First-principles data

With DFT (PBEsol), we obtain for a MnP-type PdSi(0 0 1) slab (12.2 Å thick) a mean nearest-neighbour distance of 2.418 angstrom, a film thickness measured between the outermost atomic centers of 10.96 angstrom and a smallest interatomic separation of 2.404 angstrom.
With DFT (PBEsol), we obtain for a (110)-oriented film of NiPd (approx. thickness: 8 Å, orientation: {100} (parent cubic basis), substitution: Co for outermost Ni) a mean nearest-neighbour distance of 2.520 angstrom, a height difference Δz between the highest and lowest atoms of 5.752 angstrom and a shortest interatomic distance between a substituted site and the remainder of the film of 2.495 angstrom.
Calculations on a Sc2Ta2GaAs(1 1 0) slab (F222, No. 22) (11.4 Å thick) with DFT (PBE) yield a mean nearest-neighbour distance of 2.729 angstrom, a film thickness measured between the outermost atomic centers of 10.22 angstrom and a smallest interatomic separation of 2.671 angstrom.
Calculations on the (100) surface of rutile VO2 (P42/mnm) (9.2 Å film) with DFT (PBE) yield a mean nearest-neighbour distance of 1.846 angstrom, a film thickness measured between the outermost atomic centers of 8.863 angstrom and a smallest interatomic separation of 1.757 angstrom.
With DFT (PBEsol), we obtain for a Mg2AsI(11-20) slab (P3m1, No. 156) (6.2 Å thick) a mean nearest-neighbour distance of 2.630 angstrom, a film thickness measured between the outermost atomic centers of 4.906 angstrom and a smallest interatomic separation of 2.503 angstrom.
Calculations on a WGeSi(0 0 1) slab (Cmcm, No. 63) (11.6 Å thick) with DFT (PBE) yield a mean nearest-neighbour distance of 2.572 angstrom, a film thickness measured between the outermost atomic centers of 9.912 angstrom and a smallest interatomic separation of 2.517 angstrom.
Calculations on a TaMoC2(1 0 0) slab (Imm2, No. 44) (5.9 Å thick) with DFT (PBEsol) yield a mean nearest-neighbour distance of 2.084 angstrom, a film thickness measured between the outermost atomic centers of 4.302 angstrom and a smallest interatomic separation of 1.998 angstrom.
With DFT (PBEsol), we obtain for the (010) surface of HfZrNbN3 (Imm2) (6.7 Å film) a mean nearest-neighbour distance of 2.160 angstrom, a film thickness measured between the outermost atomic centers of 4.699 angstrom and a smallest interatomic separation of 2.018 angstrom.
Calculations on an isolated sheet of GeSb2STe3 (R3m, No. 160) (1 monolayer) with rev-vdW-DF2 yield a mean nearest-neighbour distance of 2.911 angstrom, a height difference Δz between the highest and lowest atoms of 10.69 angstrom and a lattice parameter along the a axis of 4.150 angstrom.
Calculations on an AuGaPAs(11-20) slab (R3m, No. 160) (3.9 Å thick) with DFT (PBE) yield a mean nearest-neighbour distance of 2.354 angstrom, a film thickness measured between the outermost atomic centers of 2.494 angstrom and a smallest interatomic separation of 2.285 angstrom.
With DFT (PBEsol), we obtain for the (100) surface of TaAs (I41md) (3.4 Å film) a mean nearest-neighbour distance of 2.515 angstrom, a film thickness measured between the outermost atomic centers of 4.933 angstrom and a smallest interatomic separation of 2.474 angstrom.
With DFT (PBE), we obtain for a BaCuSbF(1 0 0) slab (P4/nmm, No. 129) (9.0 Å thick) a mean nearest-neighbour distance of 2.601 angstrom, a film thickness measured between the outermost atomic centers of 8.250 angstrom and a smallest interatomic separation of 2.546 angstrom.
Calculations on an isolated sheet of NbSe2 (P63/mmc, No. 194) (2-layer slab) with PBE+D3(BJ) yield a mean nearest-neighbour distance of 2.595 angstrom, a height difference Δz between the highest and lowest atoms of 9.509 angstrom and an average layer spacing d_avg of 6.131 angstrom.
Calculations on a ZrP2(0 1 0) slab (Pnma, No. 62) (5.2 Å thick) with DFT (PBEsol) yield a mean nearest-neighbour distance of 2.341 angstrom, a film thickness measured between the outermost atomic centers of 3.885 angstrom and a smallest interatomic separation of 2.196 angstrom.
With rev-vdW-DF2, we obtain for an isolated sheet of orthorhombic Sb2Se3 (1 monolayer) a mean nearest-neighbour distance of 2.729 angstrom, a height difference Δz between the highest and lowest atoms of 6.328 angstrom, a lattice parameter along the a axis of 4.013 angstrom and a lattice parameter b of 9.753 angstrom.
With DFT (PBE), we obtain for a CdBeSeTe(11-20) slab (P3m1, No. 156) (12.5 Å thick) a mean nearest-neighbour distance of 2.372 angstrom, a film thickness measured between the outermost atomic centers of 11.04 angstrom and a smallest interatomic separation of 2.141 angstrom.